Calculated properties

| Compound | Symmetry | Functional | Result |
|---|---|---|---|
| ScGa2AlO6 | R3 | PBEsol | ρ 5.149 g cm⁻³; mean nearest-neighbour (NN) spacing 1.926 Å; lattice constant a 5.025 Å; unit cell dimension c 13.60 Å; mean separation ⟨d⟩ between gallium and its 6 closest neighbors 2.022 Å |
| HfGeO4 (hafnium germanate) | P2/c | PBEsol | ρ 7.205 g cm⁻³; mean nearest-neighbour (NN) spacing 1.913 Å; lattice constant a 5.412 Å; unit-cell edge length b 5.432 Å; unit cell dimension c 5.621 Å; conventional unit-cell parameter β 118.5 degrees |
| Si6Ge3CSn2 | P1 | PBEsol | ρ 4.289 g cm⁻³; mean nearest-neighbour (NN) spacing 2.221 Å; lattice constant a 6.697 Å; unit-cell edge length b 6.699 Å; unit cell dimension c 6.721 Å; mean separation ⟨d⟩ between germanium and its 4 closest neighbors 2.444 Å |
| MgZnSe2 | P-4m2 | PBE | ρ 4.073 g cm⁻³; mean nearest-neighbour (NN) spacing 2.521 Å; mean separation ⟨d⟩ between zinc and its 4 closest neighbors 2.502 Å; mean separation ⟨d⟩ between magnesium and its 4 closest neighbors 2.580 Å |
| Ba3Pd6P3SbAs2 | Cm | PBEsol | ρ 7.332 g cm⁻³; mean nearest-neighbour (NN) spacing 2.637 Å; lattice constant a 13.07 Å; unit-cell edge length b 6.087 Å; unit cell dimension c 8.377 Å; conventional unit-cell parameter β 106.0 degrees |
| La4Mn2FeCoSn4 | I-42m | PBE | ρ 6.864 g cm⁻³; mean nearest-neighbour (NN) spacing 2.862 Å; lattice constant a 6.535 Å; unit cell dimension c 14.22 Å; mean separation ⟨d⟩ between cobalt and its 4 closest neighbors 2.734 Å; mean separation ⟨d⟩ between iron and its 4 closest neighbors 2.730 Å |
| In4Sb3P | P-43m | LDA | ρ 5.670 g cm⁻³; mean nearest-neighbour (NN) spacing 2.660 Å; lattice constant a 6.304 Å; mean separation ⟨d⟩ between phosphorus and its 4 closest neighbors 2.587 Å; mean separation ⟨d⟩ between antimony and its 4 closest neighbors 2.781 Å |
| HfNb2C3 | Immm | PBEsol | ρ 9.753 g cm⁻³; mean nearest-neighbour (NN) spacing 2.241 Å; lattice constant a 3.178 Å; unit-cell edge length b 4.499 Å; unit cell dimension c 9.534 Å; mean separation ⟨d⟩ between hafnium and its 6 closest neighbors 2.259 Å |